Calculated properties

AgInTe2 (I-42d)
functional: r2SCAN+rVV10
calculated density: 5.92 g/cm³
energy above the lowest-energy combination of other phases: -26 meV atom⁻¹
cohesion energy: 3.01 eV/atom
observed: density 6.08 g/cm³ (chalcopyrite), cohesive energy 2.68 eV per atom (mass spectrometry)